With DFT-PBEsol, we obtain for a (100)-oriented surface of Ga₄AlAs₄Sb [Imm2] (slab thickness = 8.3 Å) an electron affinity of 3.89 eV.